Relaxed structures from a DFT study of interstitial H in amorphous In-Si-Zn oxide (In:Si:Zn = 3:1:2)

They can include metastable forms and reference structures, such as a clean host or a free molecule. Learned potentials proposed many of the starting structures, and made any amorphous part.

A periodic cell (HIn30O85Si10Zn20, charge +1), relaxed in HSE06:
146
Lattice="12.1842 0 0 0 12.1842 0 0 0 12.1842" pbc="T T T"
O 9.324 4.034 0.082
O 4.388 10.523 0.103
Si 9.542 2.425 0.233
In 11.118 10.645 0.27
O 9.059 10.683 0.451
In 7.896 5.627 0.626
O 1.313 7.479 0.55
Si 2.88 10.908 0.598
O 2.929 0.349 0.731
In 1.913 3.808 0.771
O 5.897 6.663 0.793
O 9.178 7.767 0.768
O 3.795 2.916 0.886
O 0.153 0.03 1.05
In 11.375 7.275 0.963
Zn 4.81 4.66 1.055
O 0.174 4.853 1.116
O 3.681 8.017 1.22
In 5.943 11.415 1.309
O 3.006 5.521 1.466
O 6.14 1.61 1.71
O 9.116 1.905 1.706
Si 2.422 7.031 1.667
Si 5.214 7.767 1.788
O 6.108 9.121 1.764
In 8.202 9.323 1.798
O 11.541 9.336 2.018
O 2.397 10.373 2.09
Zn 11.863 1.622 2.258
O 8.5 5.27 2.509
In 3.325 1.335 2.565
O 1.588 2.607 2.558
H 10.743 9.351 2.574
O 5.925 4.17 2.655
O 7.558 11.277 2.746
Zn 9.1 0.279 2.819
O 11.137 6.639 2.95
Si 5.964 2.577 3.009
Zn 9.086 3.486 3.028
Zn 11.842 4.795 2.98
In 0.625 11.004 2.977
O 4.735 11.731 3.01
O 11.007 3.046 3.226
O 1.851 7.322 3.153
O 4.929 7.184 3.293
O 10.998 11.963 3.295
O 8.862 8.609 3.584
O 4.652 2.238 3.849
Zn 3.487 10.529 3.765
O 7.313 2.434 3.963
Zn 2.156 3.839 4.039
In 9.142 6.508 4.041
O 2.101 0.159 4.096
In 5.706 5.433 4.257
Zn 6.256 11.472 4.267
In 12.078 7.81 4.387
O 3.518 5.125 4.688
O 9.256 1.011 4.793
O 0.516 4.612 4.814
In 3.234 7.251 4.83
O 0.18 9.936 4.838
O 9.253 4.443 4.873
O 7.193 6.749 5.003
Zn 11.541 3.02 5.102
O 3.174 9.36 5.172
Si 7.848 1.593 5.277
In 7.868 8.991 5.361
In 10.778 11.67 5.371
Si 1.741 1.016 5.487
O 0.107 1.267 5.484
O 2.5 2.459 5.5
O 10.392 7.357 5.533
O 6.053 9.979 5.467
O 6.796 0.48 5.727
O 1.339 7.405 5.863
O 9.189 10.462 6.039
O 5.729 4.596 6.204
Si 9.028 4.036 6.385
O 8.082 2.672 6.512
In 3.842 3.819 6.485
Zn 1.033 5.565 6.457
In 1.278 9.386 6.654
O 1.954 0.169 6.839
O 4.484 7.373 6.79
In 4.585 9.472 6.848
O 10.495 3.438 6.901
In 6.589 6.388 7.036
O 8.485 5.213 7.317
Zn 10.082 7.928 7.309
O 7.845 8.132 7.302
O 11.064 11.843 7.476
O 2.601 5.134 7.597
Zn 6.443 11.924 7.555
Zn 9.179 11.341 7.727
Zn 0.271 0.956 7.832
O 11.867 5.436 7.845
O 11.828 8.946 7.939
O 2.825 9.849 7.91
O 5.698 1.454 8.021
Si 11.388 3.938 8.223
O 3.512 2.704 8.343
O 0.39 2.845 8.352
O 5.764 10.347 8.434
Zn 7.551 2.147 8.497
O 8.046 0.308 8.742
Zn 2.535 11.571 8.651
In 3.645 6.726 8.767
Zn 7.432 9.275 8.762
O 5.825 6.295 8.995
Si 4.513 1.644 9.058
O 9.918 7.14 9.072
In 11.431 10.488 9.303
O 7.398 3.732 9.442
In 2.108 3.907 9.4
In 8.784 5.306 9.41
O 9.204 10.114 9.378
O 10.395 3.966 9.503
In 12.032 6.847 9.542
O 1.779 7.545 9.454
O 0.818 12.028 9.461
O 3.776 0.369 9.704
In 5.629 4.499 10.131
O 3.678 5.089 10.232
O 4.33 8.273 10.332
O 0.711 5.015 10.359
O 5.057 2.365 10.451
Zn 5.313 10.14 10.506
O 7.106 9.088 10.686
Zn 6.081 7.418 10.809
In 8.533 11.718 10.778
O 10.744 11.935 10.795
O 7.865 6.414 10.892
In 9.266 8.213 10.856
O 11.293 9.114 11.046
In 0.32 0.9 11.22
O 1.714 2.491 11.168
In 2.437 8.436 11.168
O 8.605 1.664 11.338
O 10.86 6.462 11.348
In 11.321 4.424 11.514
Zn 3.468 1.632 11.552
O 6.568 12.075 11.606
O 1.847 10.335 11.683
In 6.618 2.047 11.906
O 11.162 2.315 12.149
O 6.372 4.152 12.089

A periodic cell (HIn30O85Si10Zn20, charge -1), relaxed in r2SCAN:
146
Lattice="12.1842 0 0 0 12.1842 0 0 0 12.1842" pbc="T T T"
O 9.319 4.109 0.048
O 4.439 10.473 0.034
Si 9.546 2.495 0.135
In 11.283 10.639 0.291
O 1.393 7.457 0.453
In 7.912 5.725 0.633
Si 2.949 10.914 0.572
O 3.106 0.349 0.725
O 9.139 7.875 0.735
O 9.214 10.915 0.656
In 1.98 3.834 0.769
O 3.862 2.935 0.898
In 11.418 7.501 0.92
O 0.335 0.092 0.952
O 5.933 6.552 1.038
Zn 4.88 4.681 1.111
O 0.253 4.878 1.131
O 3.75 8.018 1.226
In 5.952 11.333 1.314
O 3.07 5.534 1.48
O 9.026 1.921 1.565
Si 2.462 7.045 1.62
O 6.129 1.564 1.752
O 6.178 9.108 1.777
Si 5.253 7.773 1.87
In 8.333 9.379 1.93
O 11.67 9.375 1.97
O 2.499 10.384 2.066
Zn 11.946 1.653 2.205
Zn 9.249 0.086 2.258
O 1.631 2.573 2.531
O 8.505 5.262 2.509
In 3.4 1.322 2.596
O 5.955 4.099 2.709
O 7.599 11.314 2.733
Zn 9.075 3.468 2.944
O 11.078 6.684 2.869
In 0.634 10.976 2.874
Zn 11.804 4.87 2.97
O 4.78 11.702 3.035
O 11.069 0.013 3.096
Si 6.033 2.512 3.074
O 10.989 3.102 3.062
O 1.82 7.345 3.076
O 4.901 7.27 3.405
O 8.611 8.516 3.732
Zn 3.536 10.509 3.818
O 7.445 2.364 3.939
O 4.756 2.136 3.956
Zn 2.007 3.805 4.033
O 2.126 0.13 4.057
In 9.13 6.478 4.079
In 5.59 5.417 4.237
In 11.961 8.015 4.216
Zn 6.349 11.551 4.261
O 3.408 5.068 4.622
O 0.369 4.51 4.823
In 3.102 7.225 4.82
O 0.214 10.049 4.806
O 9.297 4.44 4.892
H 9.419 10.738 4.928
Zn 11.265 2.898 5.005
O 9.6 1.454 5.074
O 7.145 6.609 5.066
O 3.159 9.345 5.207
In 10.777 11.791 5.216
Si 8.046 1.69 5.327
Si 1.733 0.958 5.445
O 0.106 1.242 5.455
O 2.473 2.406 5.453
O 10.426 7.361 5.514
In 7.559 8.818 5.478
O 5.942 10.129 5.467
O 7.164 0.411 5.727
O 1.179 7.426 5.76
O 5.621 4.453 6.146
Si 8.992 4.109 6.418
Zn 0.851 5.602 6.376
O 7.952 2.817 6.539
In 3.715 3.775 6.459
In 1.352 9.419 6.582
O 4.174 7.196 6.744
O 1.941 0.101 6.798
O 10.4 3.452 6.991
In 4.686 9.291 6.969
O 8.802 9.584 7.014
In 6.384 6.174 7.052
Zn 10.211 8.173 7.229
O 8.438 5.329 7.302
O 6.624 8.192 7.332
O 11.045 11.778 7.407
Zn 6.493 11.932 7.483
O 2.427 5.044 7.564
Zn 9.223 11.311 7.733
Zn 0.227 0.933 7.766
O 11.794 5.45 7.851
O 2.865 9.796 7.942
O 5.711 1.447 7.973
O 11.921 8.965 7.952
O 3.494 2.658 8.344
Si 11.333 3.95 8.265
O 0.304 2.807 8.393
Zn 7.563 2.16 8.526
O 5.736 10.505 8.486
Zn 7.494 9.372 8.614
Zn 2.576 11.534 8.613
O 8.112 0.338 8.708
In 3.497 6.625 8.74
Si 4.531 1.605 9.029
O 5.663 6.155 9.008
O 9.835 7.244 8.987
In 11.485 10.504 9.318
In 2.038 3.846 9.39
O 7.351 3.789 9.382
In 8.758 5.357 9.406
O 1.731 7.55 9.431
O 0.851 12.058 9.389
In 11.967 6.905 9.51
O 10.358 4.017 9.561
O 9.291 10.168 9.578
O 3.792 0.336 9.693
In 5.562 4.447 10.208
O 4.325 8.274 10.221
O 0.666 5.044 10.315
O 3.577 5.015 10.282
O 5.102 2.309 10.437
Zn 5.336 10.225 10.426
Zn 6.096 7.481 10.474
O 7.11 9.13 10.568
In 9.233 8.285 10.811
In 8.611 11.785 10.799
O 10.818 11.966 10.822
O 7.795 6.468 10.869
O 11.389 9.095 11.049
In 2.462 8.479 11.1
In 0.359 0.952 11.164
O 8.623 1.753 11.202
O 1.778 2.503 11.16
O 10.814 6.539 11.352
Zn 3.529 1.653 11.56
In 11.338 4.521 11.569
O 1.889 10.388 11.648
O 6.652 12.076 11.649
In 6.651 2.03 11.97
O 11.167 2.368 12.096
O 6.411 4.133 12.116

A periodic cell (HIn30O85Si10Zn20, charge -1), relaxed in HSE06:
146
Lattice="12.1842 0 0 0 12.1842 0 0 0 12.1842" pbc="T T T"
O 4.458 10.475 0.047
Si 9.549 2.504 0.122
O 9.325 4.115 0.052
In 11.256 10.658 0.275
O 1.399 7.447 0.47
In 7.901 5.702 0.632
Si 2.963 10.902 0.576
O 3.108 0.336 0.73
O 9.156 7.908 0.722
O 9.206 10.919 0.659
In 1.992 3.799 0.786
O 0.317 0.094 0.933
O 3.865 2.914 0.895
In 11.415 7.537 0.928
O 5.94 6.548 1.031
Zn 4.88 4.667 1.115
O 0.275 4.833 1.124
O 3.758 8.001 1.238
In 5.964 11.326 1.317
O 3.072 5.517 1.469
O 9.056 1.926 1.556
Si 2.473 7.027 1.627
O 6.155 1.581 1.751
O 6.185 9.092 1.778
Si 5.262 7.759 1.874
In 8.331 9.375 1.931
O 11.669 9.402 1.932
O 2.491 10.387 2.066
Zn 9.248 0.086 2.241
Zn 11.957 1.649 2.233
O 1.652 2.557 2.543
O 8.531 5.277 2.498
In 3.409 1.303 2.594
O 5.957 4.109 2.722
O 7.602 11.301 2.731
Zn 9.086 3.473 2.942
O 11.095 6.706 2.865
In 0.624 10.959 2.862
Zn 11.812 4.883 2.958
O 4.789 11.697 3.025
O 11.082 0.006 3.097
Si 6.038 2.52 3.069
O 10.998 3.113 3.065
O 1.838 7.32 3.083
O 4.913 7.252 3.404
O 8.58 8.513 3.734
Zn 3.524 10.515 3.814
O 4.757 2.135 3.933
O 7.445 2.377 3.939
Zn 2.023 3.798 4.045
O 2.138 0.129 4.069
In 9.121 6.488 4.079
In 11.963 7.997 4.243
In 5.587 5.411 4.252
Zn 6.355 11.548 4.262
O 3.418 5.078 4.637
O 0.386 4.523 4.812
In 3.108 7.224 4.823
O 0.238 10.02 4.782
O 9.304 4.457 4.901
Zn 11.271 2.93 5.01
H 9.461 10.735 4.967
O 9.596 1.467 5.069
O 7.141 6.596 5.071
O 3.174 9.33 5.199
In 10.787 11.827 5.214
Si 8.045 1.701 5.323
Si 1.737 0.97 5.443
O 0.115 1.261 5.432
O 2.491 2.409 5.461
O 10.411 7.371 5.507
In 7.546 8.811 5.483
O 5.95 10.133 5.481
O 7.167 0.425 5.724
O 1.187 7.423 5.759
O 5.602 4.468 6.161
Si 8.995 4.12 6.423
Zn 0.858 5.598 6.382
O 7.957 2.827 6.534
In 3.707 3.789 6.473
In 1.355 9.406 6.571
O 1.925 0.137 6.808
O 4.152 7.204 6.766
O 10.4 3.47 7.001
In 4.679 9.287 6.96
O 8.781 9.579 7.016
In 6.38 6.172 7.059
Zn 10.214 8.188 7.234
O 8.429 5.331 7.309
O 6.608 8.18 7.316
O 11.033 11.804 7.399
Zn 6.475 11.93 7.488
O 2.425 5.042 7.574
Zn 9.223 11.311 7.727
Zn 0.224 0.942 7.774
O 11.786 5.462 7.844
O 11.922 9.004 7.933
O 2.858 9.814 7.911
O 5.692 1.442 7.971
Si 11.332 3.969 8.279
O 3.504 2.68 8.354
O 0.294 2.819 8.398
Zn 7.546 2.16 8.507
O 5.718 10.488 8.48
Zn 7.478 9.367 8.604
Zn 2.554 11.54 8.611
O 8.094 0.331 8.702
In 3.491 6.621 8.748
Si 4.523 1.611 9.032
O 5.662 6.144 9.013
O 9.847 7.242 9.005
In 11.471 10.512 9.316
In 2.035 3.843 9.397
O 7.339 3.792 9.372
In 8.748 5.353 9.404
O 1.721 7.535 9.446
O 0.829 12.056 9.403
In 11.965 6.885 9.517
O 10.346 4.04 9.562
O 9.28 10.177 9.585
O 3.764 0.358 9.688
In 5.554 4.427 10.195
O 4.306 8.247 10.244
O 0.631 5.017 10.276
O 3.579 5.007 10.262
O 5.107 2.298 10.438
Zn 5.316 10.148 10.42
Zn 6.098 7.449 10.484
O 7.107 9.094 10.547
In 9.24 8.291 10.808
In 8.608 11.802 10.79
O 10.798 11.979 10.814
O 7.821 6.454 10.881
O 11.381 9.126 11.036
In 2.445 8.455 11.112
In 0.339 0.961 11.162
O 8.611 1.768 11.204
O 1.771 2.499 11.164
O 10.858 6.556 11.374
Zn 3.515 1.631 11.551
In 11.342 4.534 11.581
O 1.926 10.366 11.643
O 6.678 12.088 11.678
In 6.65 2.029 11.972
O 11.16 2.384 12.055
O 6.401 4.128 12.102

A periodic cell (HIn30O85Si10Zn20, charge -1), relaxed in r2SCAN:
146
Lattice="12.1842 0 0 0 12.1842 0 0 0 12.1842" pbc="T T T"
O 9.21 10.277 0.125
In 11.329 10.481 0.144
O 9.268 3.939 0.167
Si 9.573 2.337 0.284
O 1.34 7.469 0.478
Si 2.823 10.938 0.529
O 2.97 0.378 0.664
In 7.885 5.68 0.699
In 1.873 3.85 0.838
O 9.059 7.655 0.855
O 0.197 0.021 1.038
O 3.786 2.963 0.997
Zn 4.829 4.702 1.116
O 5.883 6.524 1.064
In 11.338 7.309 1.061
In 5.86 11.201 1.096
O 0.128 4.887 1.189
H 7.561 11.356 1.229
O 3.717 8.019 1.266
O 2.99 5.539 1.498
O 6.217 1.609 1.634
Si 2.413 7.065 1.642
O 9.237 1.751 1.759
O 6.143 9.066 1.834
Si 5.218 7.734 1.913
O 11.594 9.297 1.866
In 8.325 9.39 1.883
O 2.437 10.398 2.036
Zn 11.924 1.544 2.344
In 3.357 1.321 2.573
O 1.591 2.579 2.599
O 8.518 5.171 2.553
O 5.91 4.107 2.697
In 0.547 10.813 2.848
O 4.778 11.663 2.878
Zn 9.204 0.244 3.001
Si 6.043 2.51 2.971
Zn 9.142 3.43 2.995
O 11.09 6.59 3.015
Zn 11.82 4.793 3.064
O 1.794 7.367 3.112
O 11.045 3.017 3.237
O 11.139 12.065 3.348
O 4.863 7.211 3.431
O 8.01 11.006 3.434
O 8.803 8.43 3.621
Zn 3.476 10.567 3.752
O 4.796 2.056 3.865
O 7.432 2.387 3.904
O 2.172 0.133 4.086
Zn 2.086 3.813 4.083
In 9.088 6.429 4.121
Zn 6.25 11.571 4.156
In 5.604 5.341 4.301
In 11.944 7.89 4.376
O 3.445 5.081 4.704
In 3.164 7.247 4.803
O 0.18 9.965 4.83
O 9.365 4.387 4.922
O 0.469 4.558 4.906
O 9.408 1.123 4.958
O 7.138 6.548 4.978
Zn 11.442 2.984 5.147
In 7.923 9.32 5.22
O 3.122 9.397 5.158
Si 7.927 1.634 5.291
O 5.999 10.098 5.42
In 10.935 11.695 5.412
Si 1.803 0.983 5.467
O 0.179 1.298 5.52
O 2.573 2.419 5.482
O 10.385 7.286 5.612
O 6.86 0.514 5.686
O 1.281 7.397 5.823
O 9.402 10.446 6.126
O 5.656 4.554 6.296
Si 9.035 4.062 6.436
O 8.022 2.745 6.517
Zn 0.923 5.609 6.502
In 3.782 3.792 6.56
In 1.31 9.367 6.63
O 4.434 7.381 6.737
O 1.998 0.118 6.815
In 4.595 9.487 6.799
O 10.461 3.422 7.013
In 6.575 6.446 6.971
O 7.794 8.261 7.135
O 8.471 5.248 7.344
Zn 9.996 8.063 7.299
Zn 6.437 12.023 7.47
O 11.108 11.988 7.52
O 2.522 5.131 7.617
Zn 9.188 11.524 7.673
Zn 0.347 1.058 7.849
O 11.796 9.011 7.826
O 11.8 5.495 7.928
O 2.853 9.797 7.932
O 5.642 1.568 7.954
Si 11.341 3.993 8.31
O 3.325 2.59 8.38
O 0.359 2.91 8.446
O 5.787 10.444 8.351
Zn 7.491 2.236 8.465
Zn 2.529 11.536 8.602
O 8.017 0.417 8.678
In 3.593 6.747 8.714
Zn 7.484 9.354 8.661
O 5.838 6.327 8.916
Si 4.467 1.638 9.031
O 9.793 7.252 9.1
O 9.231 10.236 9.232
In 11.441 10.549 9.201
In 8.732 5.399 9.447
O 1.705 7.575 9.379
O 0.896 12.112 9.446
O 7.397 3.734 9.537
In 2.054 3.963 9.469
O 3.932 0.208 9.589
O 10.335 4.026 9.582
In 11.927 6.987 9.643
In 5.652 4.615 10.188
O 3.674 5.112 10.21
O 4.265 8.184 10.232
Zn 5.244 10.857 10.242
O 4.962 2.387 10.428
O 0.668 5.093 10.454
Zn 6.068 7.612 10.556
O 7.193 9.163 10.567
In 8.538 11.655 10.731
O 11.402 9.008 10.786
O 10.813 11.897 10.798
O 7.686 6.415 10.927
In 9.194 8.311 10.967
In 2.421 8.458 11.096
In 0.351 0.911 11.245
O 1.737 2.54 11.214
O 6.443 12.116 11.241
O 8.636 1.545 11.402
O 10.743 6.484 11.43
Zn 3.51 1.794 11.641
In 11.255 4.455 11.584
O 1.723 10.36 11.667
In 6.636 2.051 11.811
O 11.183 2.321 12.124
O 6.34 4.128 12.115
O 4.28 10.486 12.094

A periodic cell (HIn30O85Si10Zn20, charge -1), relaxed in HSE06:
146
Lattice="12.1842 0 0 0 12.1842 0 0 0 12.1842" pbc="T T T"
O 9.174 10.307 0.134
In 11.273 10.501 0.124
O 9.276 3.94 0.169
Si 9.575 2.338 0.269
O 1.348 7.458 0.496
Si 2.813 10.934 0.536
O 2.962 0.369 0.677
In 7.884 5.673 0.702
O 9.063 7.667 0.846
In 1.882 3.817 0.867
O 0.174 0.01 1.018
O 3.787 2.944 1.007
Zn 4.835 4.684 1.124
O 5.89 6.505 1.079
In 11.334 7.334 1.068
In 5.839 11.157 1.106
O 0.148 4.848 1.182
H 7.522 11.354 1.217
O 3.724 7.996 1.288
O 2.989 5.52 1.498
O 6.233 1.624 1.633
O 9.262 1.748 1.744
Si 2.42 7.043 1.653
O 6.14 9.04 1.831
O 11.567 9.313 1.822
Si 5.222 7.708 1.928
In 8.31 9.38 1.877
O 2.417 10.404 2.044
Zn 11.939 1.537 2.37
O 8.551 5.181 2.54
In 3.371 1.307 2.578
O 1.611 2.562 2.618
O 5.91 4.111 2.716
In 0.516 10.778 2.816
O 4.782 11.65 2.88
Zn 9.214 0.246 2.998
Si 6.05 2.513 2.967
Zn 9.153 3.43 2.984
O 11.104 6.612 3.008
Zn 11.815 4.804 3.053
O 1.807 7.345 3.121
O 11.053 3.025 3.231
O 4.876 7.193 3.447
O 8.016 11.004 3.404
O 11.158 12.055 3.351
O 8.716 8.409 3.62
Zn 3.447 10.589 3.766
O 4.807 2.049 3.851
O 7.443 2.399 3.891
O 2.216 0.146 4.116
Zn 2.095 3.812 4.103
In 9.069 6.433 4.122
Zn 6.263 11.568 4.154
In 5.588 5.315 4.328
In 11.957 7.862 4.398
O 3.447 5.095 4.727
In 3.176 7.25 4.804
O 0.195 9.941 4.804
O 9.414 1.135 4.94
O 9.396 4.403 4.928
O 0.477 4.572 4.896
O 7.136 6.477 4.998
Zn 11.444 3.005 5.143
O 3.142 9.381 5.159
In 7.943 9.352 5.23
Si 7.939 1.649 5.275
In 10.96 11.709 5.405
Si 1.817 1.006 5.474
O 0.196 1.315 5.489
O 2.59 2.438 5.5
O 6.023 10.127 5.464
O 10.369 7.31 5.59
O 6.87 0.537 5.671
O 1.292 7.393 5.824
O 9.396 10.511 6.093
O 5.631 4.554 6.324
Si 9.05 4.075 6.435
O 8.033 2.761 6.497
Zn 0.934 5.602 6.508
In 3.772 3.804 6.59
In 1.311 9.352 6.622
O 1.991 0.171 6.837
O 4.436 7.389 6.764
In 4.598 9.482 6.802
O 10.464 3.433 7.025
In 6.575 6.444 6.979
O 7.805 8.261 7.118
O 8.476 5.251 7.346
Zn 10.006 8.026 7.31
Zn 6.428 12.026 7.449
O 11.13 11.999 7.499
O 2.521 5.136 7.637
Zn 9.213 11.578 7.66
O 11.797 9.041 7.805
Zn 0.356 1.07 7.86
O 5.611 1.559 7.947
O 11.794 5.505 7.92
O 2.845 9.819 7.899
Si 11.343 4.009 8.323
Zn 7.459 2.248 8.428
O 3.321 2.606 8.402
O 5.781 10.444 8.354
O 0.355 2.923 8.453
Zn 7.499 9.372 8.641
Zn 2.505 11.54 8.602
O 7.997 0.433 8.651
In 3.591 6.739 8.733
O 5.846 6.318 8.92
Si 4.456 1.643 9.036
O 9.809 7.232 9.117
O 9.225 10.28 9.202
In 11.422 10.552 9.191
In 8.723 5.384 9.444
O 1.695 7.572 9.406
O 7.381 3.739 9.511
In 2.051 3.962 9.485
O 0.876 12.105 9.462
O 3.908 0.218 9.589
O 10.333 4.046 9.587
In 11.931 6.966 9.659
In 5.657 4.607 10.188
O 3.684 5.091 10.194
Zn 5.234 10.924 10.224
O 4.248 8.133 10.256
O 4.964 2.369 10.436
O 0.638 5.075 10.421
Zn 6.076 7.608 10.539
O 7.246 9.11 10.54
In 8.533 11.665 10.714
O 11.357 9.029 10.778
O 10.793 11.905 10.78
O 7.702 6.38 10.936
In 9.199 8.29 10.97
In 2.422 8.441 11.117
In 0.332 0.911 11.244
O 1.728 2.537 11.23
O 6.453 12.113 11.231
O 8.621 1.552 11.402
O 10.779 6.492 11.456
Zn 3.498 1.786 11.645
In 11.258 4.459 11.596
O 1.736 10.336 11.669
In 6.632 2.039 11.819
O 11.173 2.325 12.082
O 6.336 4.114 12.106
O 4.272 10.492 12.1

A periodic cell (HIn30O85Si10Zn20, charge -1), relaxed in r2SCAN:
146
Lattice="12.1842 0 0 0 12.1842 0 0 0 12.1842" pbc="T T T"
In 11.304 10.624 0.05
O 9.261 4.082 0.132
O 9.104 10.418 0.128
Si 9.486 2.463 0.172
O 4.254 10.495 0.171
O 1.339 7.389 0.533
In 7.888 5.685 0.676
Si 2.763 10.823 0.747
O 2.739 0.285 0.831
O 0.154 0.352 0.788
In 1.939 3.68 0.783
O 5.889 6.659 0.767
O 9.037 7.627 0.809
H 1.135 0.268 0.895
O 3.841 2.728 0.869
Zn 4.824 4.592 1.012
O 0.228 4.747 1.116
In 11.337 7.353 1.06
O 3.698 7.981 1.225
O 3.083 5.414 1.318
In 5.957 11.257 1.31
Si 2.475 6.908 1.606
O 11.297 9.366 1.639
O 9.223 1.878 1.665
O 6.198 9.108 1.718
O 6.208 1.537 1.762
Si 5.255 7.78 1.776
In 8.439 9.358 1.827
O 2.232 10.365 2.234
In 3.41 1.313 2.638
Zn 12.007 1.472 2.555
O 1.649 2.591 2.639
O 5.836 4.098 2.645
O 8.31 5.173 2.609
O 7.685 11.276 2.699
Zn 9.25 0.268 2.812
O 11.025 6.452 2.928
Si 6.025 2.531 3.041
Zn 9.158 3.465 2.995
Zn 11.882 4.721 2.955
O 4.752 11.639 2.99
O 1.938 7.04 3.111
In 0.283 10.148 3.228
O 11.17 11.934 3.221
O 11.059 2.987 3.277
O 5.001 7.194 3.282
O 8.807 8.526 3.63
O 7.416 2.476 3.944
Zn 3.287 10.713 3.897
O 4.788 2.121 3.957
Zn 2.185 3.924 4.058
In 9.105 6.443 4.056
In 5.765 5.408 4.229
Zn 6.277 11.487 4.223
O 2.389 0.302 4.267
In 12.007 7.692 4.382
O 3.601 5.133 4.69
O 9.361 1.06 4.755
O 0.532 4.681 4.83
In 3.261 7.257 4.781
O 9.352 4.384 4.892
O 7.184 6.73 5.03
Zn 11.569 3.115 5.167
O 3.198 9.35 5.173
Si 7.938 1.617 5.251
O 0.418 10.62 5.341
In 7.903 9.036 5.377
In 10.9 11.817 5.421
O 0.223 1.39 5.549
O 6.11 10.089 5.545
Si 1.88 1.136 5.573
O 2.535 2.635 5.551
O 10.355 7.214 5.588
O 6.878 0.499 5.671
O 1.393 7.368 5.869
O 9.24 10.546 5.965
O 5.805 4.561 6.217
Si 9.077 4.036 6.412
O 8.131 2.664 6.519
In 3.899 3.878 6.536
Zn 1.038 5.587 6.512
In 1.269 9.312 6.691
O 4.513 7.386 6.78
In 4.579 9.492 6.837
O 2.121 0.448 7.006
O 10.531 3.441 6.974
In 6.579 6.394 7.037
O 8.515 5.237 7.299
Zn 10.02 7.835 7.323
O 7.84 8.149 7.294
Zn 6.398 11.914 7.46
O 2.622 5.188 7.634
Zn 9.059 11.421 7.627
O 10.939 12.056 7.56
Zn 0.305 1.025 7.779
O 11.854 5.486 7.872
O 11.764 8.847 7.91
O 2.831 9.856 7.933
O 5.593 1.421 7.955
Si 11.382 4.002 8.308
O 3.494 2.778 8.404
O 5.731 10.388 8.445
Zn 7.45 2.169 8.462
O 0.347 2.863 8.53
Zn 2.542 11.572 8.649
O 7.953 0.354 8.714
Zn 7.392 9.289 8.737
In 3.65 6.801 8.768
O 5.803 6.328 8.992
Si 4.473 1.667 9.061
O 9.82 7.176 9.122
In 11.337 10.53 9.124
O 9.133 10.175 9.247
O 7.343 3.772 9.36
In 8.723 5.354 9.415
O 1.79 7.621 9.432
O 0.803 12.004 9.4
In 2.112 4.014 9.46
O 10.34 4.041 9.544
In 11.974 7.053 9.578
O 3.734 0.4 9.772
In 5.619 4.535 10.16
O 0.659 5.131 10.333
O 3.679 5.182 10.308
O 5.07 2.379 10.427
O 4.334 8.347 10.355
Zn 5.315 10.216 10.528
O 7.07 9.103 10.65
O 11.338 9.093 10.749
In 8.482 11.712 10.71
O 10.687 11.968 10.714
Zn 6.048 7.439 10.845
In 0.132 1.143 10.875
O 7.776 6.41 10.898
In 9.201 8.302 10.924
O 1.745 2.512 11.128
In 2.429 8.442 11.197
O 8.487 1.668 11.344
O 10.839 6.567 11.418
Zn 3.389 1.458 11.543
In 11.291 4.544 11.539
O 6.466 11.974 11.573
O 1.683 10.283 11.837
In 6.503 1.992 11.944
O 11.042 2.434 11.864
O 6.365 4.117 12.101
